{"formula": "orthorhombic Co4Mn3Ge6", "sg": "Cmm2", "xc": "r²SCAN", "plasma frequency [eV]": 2.71, "rms Fermi velocity [×10⁵ m/s]": 3.79, "resistivity times mean free path [×10⁻¹⁶ Ω m²]": 28.8, "lowest plasma frequency [eV]": 1.82, "highest plasma frequency [eV]": 3.82, "resistivity times mean free path along best axis [×10⁻¹⁶ Ω m²]": 15.5}
{"formula": "monoclinic In5Tb3S12", "sg": "P21/m", "xc": "r²SCAN", "electrons per atom (filled shells, Tb 5d)": 1.8, "electrons per atom (filled shells, In 5s)": 0.9, "band centre from the valence band top (filled shells, In 5s) [eV]": -6.11, "electrons per atom (filled shells, In 5p)": 1.5, "electrons per atom (filled shells, S 3p)": 4.7, "band centre from the valence band top (filled shells, S 3p) [eV]": -2.14}
{"formula": "monoclinic CrMn4Te8", "sg": "C2/m", "xc": "r2SCAN+rVV10", "resistivity times mean free path along worst axis [×10⁻¹⁶ Ω m²]": 36.9, "spin polarisation of current [%]": 84}
{"formula": "trigonal ErRbGeBr6", "sg": "P312", "xc": "HSE06", "remark": "4f levels left out", "calculated least direct gap [eV]": 4.38}
{"formula": "monoclinic SnPdS4", "sg": "C2/m", "xc": "r2SCAN+rVV10", "bulk over shear modulus": 1.66, "longitudinal sound speed [km/s]": 4.15, "transverse sound speed [km/s]": 2.40, "mean sound speed [km/s]": 2.66, "Debye temperature [K]": 289, "minimum lattice thermal conductivity [W/(m K)]": 0.66}
{"formula": "hexagonal InPt2Sc4", "sg": "P63/mmc", "xc": "r²SCAN", "interband ε2 (0.5 eV)": 73, "interband ε2 (0.75 eV)": 63, "interband ε2 (1 eV)": 44, "interband ε2 (1.25 eV)": 30, "interband ε2 (1.5 eV)": 19, "interband ε2 (2 eV)": 10}
{"formula": "orthorhombic Zn2Ca4Ba", "sg": "Cmmm", "xc": "r²SCAN", "electrons per atom (filled shells, Ba 5p)": 6.0, "band centre from the Fermi level (filled shells, Ba 5p) [eV]": -14.22, "electrons per atom (filled shells, Zn 3d)": 10, "band centre from the Fermi level (filled shells, Zn 3d) [eV]": -7.08}
{"formula": "monoclinic TiTl4Se4", "sg": "P21/c", "xc": "r2SCAN+rVV10", "mean Bader basin volume (Tl) [Å³]": 30.6, "mean Bader basin volume (Ti) [Å³]": 11.2, "mean Bader basin volume (Se) [Å³]": 34.7}